Computed values

We ran r2SCAN+rVV10 on HfCl4 adsorbed on a full inhibitor layer of ethanol (bound by EtOH → C2H5O* + ½ H2; 5.4 per nm²), less one molecule per cell, on clean Co(0001) surface (1.47 nm² surface unit cell) (remark: not checked against measurements; it binds more strongly between the inhibitors; the reference layer relaxed to a lower form) and found that its molecular adsorption energy (negative if bound) is -0.37 eV. When H2 adsorbed on a full inhibitor layer of 3-hexyne (bound by hexyne → C6H9* + ½ H2; 3.4 per nm²) on clean W(110) surface (1.48 nm² surface unit cell) is calculated with optB88-vdW//r2SCAN+rVV10 (remark: r2SCAN+rVV10 missed its lab check on layers' densities and losses), the molecular adsorption energy (negative if bound) is -0.24 eV. We ran optB88-vdW//r2SCAN+rVV10 on RuO4 adsorbed on a full inhibitor layer of 1,2,4-triazole (bound by triazole + NH2* → C2H2N3* + NH3; 3.4 per nm²), less one molecule per cell, on amorphous Si3N4 with 4.3 NH2 and 4.3 NH per nm² (1.16 nm² cell) (remark: not checked against measurements; one patch of a glass that a learned potential made; the slab has a lower form) and found that its molecular adsorption energy (negative if bound) is -0.71 eV. When Mo(CO)6 adsorbed on a full inhibitor layer of ethanethiol (bound by EtSH + OH* → C2H5S* + H2O; 4.5 per nm²), less one molecule per cell, on amorphous Al2O3 with 7.2×10¹⁴ OH/cm² (1.11 nm² surface unit cell) is calculated with rev-vdW-DF2//r2SCAN+rVV10 (remark: not checked against measurements; one patch of a glass that a learned potential made; the slab has a lower form), the molecular adsorption energy (negative if bound) is -0.57 eV. We ran HSE06-D3(BJ)//r2SCAN+rVV10 on tetrakis(ethylmethylamido)hafnium adsorbed on a full inhibitor layer of butylphosphonic acid (bound by BuPO3H2 + OH* → PC4H10O3* + H2O; 3.3 per nm²), less one molecule per cell, on amorphous HfO2 with 6.7 OH per nm² (1.19 nm² cell) (remark: not checked against measurements; one patch of a glass that a learned potential made) and found that its molecular adsorption energy (negative if bound) is -1.42 eV. We ran rev-vdW-DF2//r2SCAN+rVV10 on bis(ethylbenzene)molybdenum adsorbed on a full inhibitor layer of (dimethylamino)trimethylsilane (bound by SiMe3(NMe2) + H* → SiC3H9* + C2H7N; 2.8 per nm²), less one molecule per cell, on amorphous SiO2 with 4.1×10¹⁴ OH/cm² (1.45 nm² surface unit cell) (remark: not checked against measurements; one patch of a glass that a learned potential made; the slab has a lower form) and found that its molecular adsorption energy (negative if bound) is -0.78 eV. When (cyclopentadienyl)tris(dimethylamido)hafnium adsorbed on a full inhibitor layer of 1,2,4-triazole (bound by triazole → C2H2N3* + ½ H2; 5.4 per nm²), less one molecule per cell, on clean Cu(111) surface (1.48 nm² surface unit cell) is calculated with r2SCAN+rVV10 (remark: not checked against measurements; the inhibitors move aside, over an unknown barrier), the molecular adsorption energy (negative if bound) is -1.25 eV. When Mo(CO)6 adsorbed on a full inhibitor layer of butanethiol (bound by BuSH → C4H9S* + ½ H2; 5.9 per nm²) on bare Mo(110) (1.54 nm² cell) is calculated with optB88-vdW//r2SCAN+rVV10 (remark: not checked against measurements), the molecular adsorption energy (negative if bound) is -0.49 eV.